Computed values

hexagonal gallium trifluoride [#182] was studied in r2SCAN+U, where its net magnetization equals 0.00 μB/atom.
hexagonal Mn2GaN [#194] was studied in PBEsol, where its net magnetization equals 0.00 μB/atom.
Ti2V5Al [P4/mmm] was studied in r²SCAN, where its formation enthalpy equals -0.17 eV per atom.
Within r2SCAN+rVV10, triclinic ZrVSbO7 [#2] is found to have an average volume per atom of 10.8 A^3/atom.
tetragonal Ta2RhZn [#129] was studied in r²SCAN, where its average volume per atom equals 15.8 A^3/atom.
Within r²SCAN, monoclinic La4Zn5P [#10] is found to have a formation enthalpy of -0.63 eV per atom.
Within r²SCAN, monoclinic Pt3AgO [#10] is found to have a mass per unit volume of 16.09 g cm⁻³, a decomposition energy ΔEd (compound minus competing phases) of 88 meV/atom, a cohesive energy (E_coh) of 4.70 eV per atom and a N(EF) of 0.69 per eV per atom.
monoclinic Sn2NI [#15] was studied in r2SCAN+rVV10, where its average volume per atom equals 27.1 A^3/atom.
Within r2SCAN+U, monoclinic Lu4FeSbO10 [#14] is found to have an incompressibility of 147 GPa.
rhombohedral Al3RhO6 [#146] was studied in r²SCAN, where its rigidity modulus equals 138 GPa and its elastic modulus (E) equals 349 GPa.
rhombohedral Co7Pt6 [#166] was studied in r²SCAN, where its mass per unit volume equals 15.48 g cm⁻³, its decomposition energy ΔEd (compound minus competing phases) equals 40 meV/atom, its cohesive energy (E_coh) equals 5.26 eV per atom and its N(EF) equals 0.74 per eV per atom.
Within r²SCAN, rhombohedral LiHgPb2 [#166] is found to have a net magnetization of 0.00 μB/atom.